At the r2SCAN+rVV10 level, lanthanum aluminum germanide (La3AlGe3) (space group Imm2) (remark: the magnetic order is undecided) shows a largest atomic moment of 0.16 μB, a magnetisation of 0.06 T, a size of the spin polarisation at Fermi level of 4 % and a lead of parallel spins over the best other order of 2 meV per magnetic atom.
At the r2SCAN+rVV10 level, La3NbO4Br6 (space group P63/m) shows a formation energy of -2.81 eV/atom.